{"compound": "free-standing ZrO2 slab (parent phase: polar orthorhombic Pca21, orientation: (111), cation layers: 5)", "system": "polar c axis, coverage of 4 HF per 46 Å² on each face", "method": "PBEsol on r2SCAN+rVV10 geometries", "remark": "not checked against measurements; some molecules are loosely bound and turn easily; sensitive to the arrangement of H", "vacuum level at the polarization's positive face minus that at its negative face [eV]": -2.09}
{"compound": "free-standing Hf0.5Zr0.5O2 slab (parent phase: polar orthorhombic Pca21, orientation: (111), cation layers: 5)", "system": "P ∥ c, alt. Hf/Zr planes, F⁻ ads. on (+) face, H⁺ ads. on (−) face, 1 each per 45 Å²", "method": "r2SCAN on r2SCAN+rVV10 geometries", "remark": "not checked against measurements; sensitive to the arrangement of H", "vacuum level at the polarization's positive face minus that at its negative face [eV]": 1.19}